bare TiN(100), reaction Mo(cht)(CO)3 → C10H7MoO3* + H* (by C-H scission, on the surface's metal atoms; Mo(cht)(CO)3 = tricarbonyl(cycloheptatriene)molybdenum) at a full inhibitor layer of acetylacetone (enol) (bound by Hacac → C5H7O2* + ½ H2; 3.4 per nm²), 1.78 nm² cell, gas at 10 Pa; transition-state theory on r2SCAN+rVV10 (remark: not checked against measurements; from a constrained structure, not a true saddle; its electronic state is in doubt; with estimated vibrations); log10 of the prefactor of the reaction from the adsorbed state in s⁻¹ (250 °C): 10.8; log10 of the rate constant of the reaction from the adsorbed state in s⁻¹ (250 °C): -35.3
bare W(110), reaction HfCp(NMe2)3 → Hf(C5H5)(NMe2)2* + NMe2* (HfCp(NMe2)3 = (cyclopentadienyl)tris(dimethylamido)hafnium) at a full inhibitor layer of aniline (bound by aniline → C6H6N* + ½ H2; 2.7 per nm²), 1.48 nm² cell, gas at 10 Pa; transition-state theory on r2SCAN+rVV10 (remark: not checked against measurements; a structure isn't fully relaxed; from a constrained structure, not a true saddle; with estimated vibrations); log10 of the prefactor of the reaction from the adsorbed state in s⁻¹ (250 °C): 8.2; log10 of the rate constant of the reaction from the adsorbed state in s⁻¹ (250 °C): -30.5